Calculated properties

We ran r2SCAN on r2SCAN+rVV10 geometries on a C atom (in C7H12HfNO; bonded to 3 H and N; one of 2 alike) of the adsorbed product of the step O-Hf(C5H5)(NMe2)2* + H2O → O-Hf(C5H5)(NMe2)(OH)* + HNMe2 (earlier: HfCp(NMe2)3 binds at O-H and loses NMe2 as HNMe2) on (0001)-oriented hexagonal La<sub>2</sub>O<sub>3</sub> with a hydroxylated surface carrying 10.0 OH sites per nm² (surface concentration Γ = 0.83 nm⁻²) (remark: one of several forms of this termination; the surface is metastable, as it has a lower form; the product may have lower forms; a little less sure, as it converged slowly) and found that its final-state Bader charge of C, including the core-hole charge is -0.76 e and its gain in QTAIM electron population of the adsorbate due to the core hole (exaggerates the charge transfer) is 0.15. We ran r2SCAN on r2SCAN+rVV10 geometries on a C atom (bonded to 3 H and Si; one of 3 alike) of intact adsorbed SiMe3(OH) on Ru(0001), with a quarter layer of O in hcp hollows (2×2) (coverage 0.99 per nm²) (remark: the hole is probably overscreened in this small cell) and found that its final-state Bader charge of C, including the core-hole charge is -1.44 e and its gain in QTAIM electron population of the adsorbate due to the core hole (exaggerates the charge transfer) is 0.22. We ran r2SCAN on r2SCAN+rVV10 geometries on a C atom (in C2H5Al; bonded to 3 H and C) of reacted AlEt3 (split into C2H5Al (on Pt) and 2 × C2H5 (on Pt)) on Pt(111) (clean surface) (surface concentration Γ = 0.94 nm⁻²) (remark: other products may be lower) and found that its Bader effective charge of carbon in the ground state is 0.01 e. We ran r2SCAN on r2SCAN+rVV10 geometries on a C atom (in C8H20N2Ti; bonded to 3 H and C; one of 4 alike) of the adsorbed product of the step O-H* + O-Ti(NEt2)3* → (O)2Ti(NEt2)2* + HNEt2 (earlier: Ti(NEt2)4 binds at O-H and loses NEt2 as HNEt2) on anatase TiO<sub>2</sub>(001) hydroxylated to 4.7 terminal OH groups/nm² (surface concentration Γ = 0.78 nm⁻²) (remark: the real surface's full reconstruction is left out; the product may have lower forms) and found that its Bader effective charge of carbon in the ground state is 0.04 e, its final-state Bader charge of C, including the core-hole charge is -1.07 e, its gain in QTAIM electron population of the adsorbate due to the core hole (exaggerates the charge transfer) is 0.15 and its initial-state ΔBE(C 1s) range across like atoms (max − min) is 0.35 eV. When a C atom (in CH3; bonded to 3 H, and to O of the surface; one of 2 alike) of reacted AlMe3 (split into CH3Al (on O), CH3 (on O) and CH3CuO (with CuO from the slab, with no bond to the surface)) on bare Cu<sub>2</sub>O (111) substrate (surface concentration Γ = 0.81 nm⁻²) is calculated with r2SCAN on r2SCAN+rVV10 geometries (remark: another termination may be more stable; the surface is metastable, as it has a lower form; includes a rearrangement of the slab; other products may be lower; less sure, as electrons probably drifted into a level that the hole pulls down), the final-state Bader charge of C, including the core-hole charge is -0.59 e and the gain in QTAIM electron population of the adsorbate due to the core hole (exaggerates the charge transfer) is 0.62. When a C atom (bonded to 3 H and Al; C-Al 1.97 Å) of intact adsorbed AlMe2Cl on non-crystalline HfO<sub>2</sub> carrying 6.7 fluorine atoms per nm² of surface (surface concentration Γ = 0.84 nm⁻²) is calculated with r2SCAN on r2SCAN+rVV10 geometries (remark: one small patch, and a learned potential made the glass; the surface is metastable, as it has a lower form), the Bader effective charge of carbon in the ground state is -0.77 e, the final-state Bader charge of C, including the core-hole charge is -1.38 e and the gain in QTAIM electron population of the adsorbate due to the core hole (exaggerates the charge transfer) is 0.11. When a C atom (bonded to 2 O and C) of intact adsorbed acetic acid on Cu(100) (clean surface) (surface concentration Γ = 0.99 nm⁻²) is calculated with r2SCAN on r2SCAN+rVV10 geometries, the Bader effective charge of carbon in the ground state is 1.58 e, the final-state Bader charge of C, including the core-hole charge is 0.35 e and the gain in QTAIM electron population of the adsorbate due to the core hole (exaggerates the charge transfer) is 0.96. We ran r2SCAN on r2SCAN+rVV10 geometries on a C atom (in C7H9; bonded to H and 2 C, and to Ir of the surface; C-C 1.49 to 1.50 Å, C-surface Ir 2.12 Å) of the adsorbed product of the step Ru(EtCp)2 → Ru(EtCp)* + EtCp* on Ir(111) (clean surface) (surface concentration Γ = 0.98 nm⁻²) (remark: the product may have lower forms) and found that its Bader effective charge of carbon in the ground state is -0.05 e, its final-state Bader charge of C, including the core-hole charge is -1.04 e and its gain in QTAIM electron population of the adsorbate due to the core hole (exaggerates the charge transfer) is 0.92. We ran r²SCAN on C migration by the interstitial mechanism in RhSi (Pnma) (at the highest saddle for diffusion in three dimensions, C next to 2 Si and 2 Rh) and found that its Bader charge on C is -1.70 e and its QTAIM atomic basin volume of C is 11.1 Å³. When a C atom (in C2H7NSi; bonded to 3 H and N; one of 2 alike) of the adsorbed product of the step N-SiH(NMe2)2* + H → N-SiH(NMe2)* + HNMe2 (earlier: SiH(NMe2)3 binds at N-H and loses NMe2 as HNMe2) on β-Si3N4(0001) with 6.0 NH2 and 6.0 NH per nm² (coverage 0.67 per nm²) is calculated with r2SCAN on r2SCAN+rVV10 geometries (remark: the product may have lower forms), the Bader effective charge of carbon in the ground state is 0.37 e, the final-state Bader charge of C, including the core-hole charge is -0.75 e and the gain in QTAIM electron population of the adsorbate due to the core hole (exaggerates the charge transfer) is 0.11. When a C atom (in CO; bonded to O, and to N and Si of the surface) of reacted CO (turned into CH2NO (with NH2 from the slab, on Si)) on amorphous Si<sub>2</sub>N<sub>2</sub>O surface bearing 1.7 NH<sub>2</sub>, 3.4 OH and 3.4 NH nm⁻² (surface concentration Γ = 0.85 nm⁻²) is calculated with r2SCAN on r2SCAN+rVV10 geometries (remark: one small patch, and a learned potential made the glass; the surface is metastable, as it has a lower form; other products may be lower; less sure, as electrons probably drifted into a level that the hole pulls down), the final-state Bader charge of C, including the core-hole charge is 0.04 e and the gain in QTAIM electron population of the adsorbate due to the core hole (exaggerates the charge transfer) is 1.02. We ran r2SCAN on r2SCAN+rVV10 geometries on a C atom (in C4H12N, which has no bond to the surface; bonded to 2 H, N and C; one of 2 alike) of reacted HNEt2 (turned into C4H12N (with H from the slab, with no bond to the surface)) on hydroxylated α-quartz SiO<sub>2</sub>(0001) (9.7 geminal OH/nm²) (surface concentration Γ = 0.70 nm⁻²) (remark: other products may be lower) and found that its Bader effective charge of carbon in the ground state is 0.29 e, its final-state Bader charge of C, including the core-hole charge is -0.78 e and its gain in QTAIM electron population of the adsorbate due to the core hole (exaggerates the charge transfer) is 0.08. When a C atom (in C10H24N3W; bonded to N and 3 C; one of 2 alike) of the adsorbed product of the step O-H* + W(NtBu)2(NMe2)2 → O-W(NtBu)2(NMe2)* + HNMe2 on hydroxylated (0001) surface of α-Al<sub>2</sub>O<sub>3</sub> with a bridging OH density of 15.3 nm⁻² (surface concentration Γ = 0.73 nm⁻²) is calculated with r2SCAN on r2SCAN+rVV10 geometries (remark: the product may have lower forms), the Bader effective charge of carbon in the ground state is 0.49 e, the final-state Bader charge of C, including the core-hole charge is -0.65 e, the gain in QTAIM electron population of the adsorbate due to the core hole (exaggerates the charge transfer) is 0.13 and the initial-state ΔBE(C 1s) range across like atoms (max − min) is 0.24 eV. When a C atom (in CH3O; bonded to 3 H and O) of the adsorbed product of the step MeOH → OMe* + H* (MeOH dissociates at a bond to H) on clean wurtzite ZnO(10-10) (surface concentration Γ = 0.75 nm⁻²) is calculated with r2SCAN on r2SCAN+rVV10 geometries (remark: the product may have lower forms), the Bader effective charge of carbon in the ground state is 0.54 e, the final-state Bader charge of C, including the core-hole charge is -0.58 e and the gain in QTAIM electron population of the adsorbate due to the core hole (exaggerates the charge transfer) is 0.19. When a C atom (in C6O5W; bonded to W, and to N of the surface) of reacted W(CO)6 (split into C6O5W (on Al and N) and O (on Al)) on bare AlN(10-10) (coverage 1.08 per nm²) is calculated with r2SCAN on r2SCAN+rVV10 geometries (remark: other products may be lower; less sure, as electrons probably drifted into a level that the hole pulls down), the final-state Bader charge of C, including the core-hole charge is -0.34 e and the gain in QTAIM electron population of the adsorbate due to the core hole (exaggerates the charge transfer) is 1.47. When a C atom (in C2H5Ga; bonded to 3 H and C) of reacted GaEt3 (split into C2H5Ga (on Pd) and 2 × C2H5 (on Pd)) on Pd(111) (clean surface) (surface concentration Γ = 0.95 nm⁻²) is calculated with r2SCAN on r2SCAN+rVV10 geometries (remark: other products may be lower), the Bader effective charge of carbon in the ground state is 0.01 e. When a C atom (in C4H10NSi; bonded to 3 H and C; one of 2 alike) of reacted SiH3(NEt2) (split into C4H10NSi (on Rh) and 3 × H (on Rh)) on Rh(111) (clean surface) (surface concentration Γ = 1.01 nm⁻²) is calculated with r2SCAN on r2SCAN+rVV10 geometries (remark: other products may be lower), the Bader effective charge of carbon in the ground state is 0.00 e and the initial-state ΔBE(C 1s) range across like atoms (max − min) is 0.11 eV. When a C atom (in C3H7O; bonded to H, O and 2 C) of reacted acetone (turned into C3H7O (with H from the slab, on Si)) on H-terminated Si(111) (one H per top-layer Si atom) (surface concentration Γ = 0.87 nm⁻²) is calculated with r2SCAN on r2SCAN+rVV10 geometries (remark: other products may be lower), the Bader effective charge of carbon in the ground state is 0.54 e, the final-state Bader charge of C, including the core-hole charge is -0.58 e and the gain in QTAIM electron population of the adsorbate due to the core hole (exaggerates the charge transfer) is 0.17. When a C atom (in C6H18N3Ti; bonded to 3 H and N; one of 6 alike) of the adsorbed product of the step Ti(NMe2)4 → Ti(NMe2)3* + NMe2* on bare Ni(111) (coverage 1.20 per nm²) is calculated with r2SCAN on r2SCAN+rVV10 geometries (remark: the product may have lower forms; the hole is probably overscreened in this small cell; a charge-transfer final state, so the main line may lie higher), the final-state Bader charge of C, including the core-hole charge is -0.75 e and the gain in QTAIM electron population of the adsorbate due to the core hole (exaggerates the charge transfer) is 0.71. We ran r²SCAN on a carbon interstitial in Ta<sub>2</sub>N (P-31m, no. 162) (another low site, C next to 6 Ta, host N displaced off the lattice sites, 2.14 Å from the nearest ideal Ta site) and found that its Bader charge on C is -1.97 e and its QTAIM atomic basin volume of C is 10.6 Å³. When an added C atom (bonded to 1 Al at 1.89 Å and 4 Mo at 2.01 to 2.34 Å; 0.9 Å outside the electrode's outer plane) at C on O's site (0.9 Å outside the electrode's outer plane) in a stack of Mo(110)/amorphous Al<sub>2</sub>O<sub>3</sub>/Mo(110) with an excess of 6.2 O atoms nm⁻² is calculated with r²SCAN (remark: one small model of the interface; the stack has a lower, rebuilt form; includes a wider rearrangement of the stack; atoms move off their sites), the Bader atomic charge Q<sub>B</sub>(C) in the electronic ground state is -1.82 e. We ran r2SCAN on r2SCAN+rVV10 geometries on a C atom (in CH3; bonded to 3 H, and to Ga of the surface; one of 2 alike) of reacted AlMe3 (split into CH3Al (on Ga and N) and 2 × CH3 (on Ga)) on bare GaN (10-10) substrate (surface concentration Γ = 1.01 nm⁻²) (remark: other products may be lower) and found that its Bader effective charge of carbon in the ground state is -0.43 e, its final-state Bader charge of C, including the core-hole charge is -1.23 e and its gain in QTAIM electron population of the adsorbate due to the core hole (exaggerates the charge transfer) is 0.37. We ran r2SCAN on r2SCAN+rVV10 geometries on a C atom (in C4H10AlO; bonded to H, O and 2 C) of reacted AlMe2(OiPr) (split into C4H10AlO (on Ge and Si) and CH3 (on Si)) on buckled-dimer Si<sub>0.5</sub>Ge<sub>0.5</sub>(100)p(2×2) surface without adsorbates (surface concentration Γ = 0.82 nm⁻²) (remark: one random arrangement of the alloy; other products may be lower; less sure, as electrons probably drifted into a level that the hole pulls down) and found that its final-state Bader charge of C, including the core-hole charge is -0.64 e and its gain in QTAIM electron population of the adsorbate due to the core hole (exaggerates the charge transfer) is 0.28. When a C atom (in CH3; bonded to 3 H, and to P of the surface) of reacted InMe3 (split into C2H6In (on In and P) and CH3 (on P)) on bare InP (110) substrate (surface concentration Γ = 0.68 nm⁻²) is calculated with r2SCAN on r2SCAN+rVV10 geometries (remark: other products may be lower), the Bader effective charge of carbon in the ground state is -0.43 e, the final-state Bader charge of C, including the core-hole charge is -1.29 e and the gain in QTAIM electron population of the adsorbate due to the core hole (exaggerates the charge transfer) is 0.39.